First-principles data

Crystal & Symmetry & Theory & Result \\
\hline
CuScSnS3 & Cmcm & DFT-r2SCAN & average Bader charge of Cu 0.43 e; average Bader charge of Sc 1.84 e; average Bader charge of Sn 1.17 e; average Bader charge of S -1.15 e \\
Al$_{4}$Ca$_{2}$InPt$_{3}$ & P$\bar{4}$m2 & DFT-r2SCAN & average Bader charge of Ca 1.43 e; average Bader charge of Pt -2.93 e; average Bader charge of In -0.61 e; average Bader charge of Al 1.64 e \\
Mg6TiO8 & Fm-3m & DFT-r2SCAN & average Bader charge of Mg 1.75 e; average Bader charge of Ti 2.30 e; average Bader charge of O -1.60 e \\
CoRuSc$_{2}$ & Fm$\bar{3}$m & DFT-r2SCAN & average Bader charge of Sc 1.46 e; average Bader charge of Co -1.06 e; average Bader charge of Ru -1.86 e \\